gas-phase reaction GeH3Me → GeH2 + CH4 by transition-state theory on ωB97M(2)//PBE0-D3(BJ) (remark: not checked against measurements) => log10 k∞ (s⁻¹) at 200 °C -15.0, log10 k∞ (s⁻¹) at 300 °C -9.9, log10 k∞ (s⁻¹) at 400 °C -6.4
gas-phase reaction AlBr3(AsH3) → AlBr3 + AsH3 by a collision-limit estimate on CCSD(T)//PBE0-D3(BJ) (remark: not checked against measurements) => log10 of the upper-bound first-order rate constant (s⁻¹) in the high-pressure limit at 200 °C 10.9, log10 of the upper-bound first-order rate constant (s⁻¹) in the high-pressure limit at 300 °C 12.0, log10 of the upper-bound first-order rate constant (s⁻¹) in the high-pressure limit at 400 °C 12.8